NiN2Se2 (C2/m, monoclinic) was studied in r2SCAN+rVV10 shifted to the HSE06 gap, where its refractive index at long wavelengths equals 3.68, its electronic permittivity equals 13.5, its refractive index at 589 nm equals 2.46, its birefringence at long wavelengths equals 1.580, its birefringence at 589 nm equals 0.622 and its onset of direct absorption at 1 per μm equals 1.16 eV.
YAu8In2 (C2/m, monoclinic) was studied in r2SCAN, where its nearest neighbours (Au–Au) equals 2.76 Å, its nearest neighbours (Au–In) equals 2.82 Å and its nearest neighbours (Y–Au) equals 2.98 Å.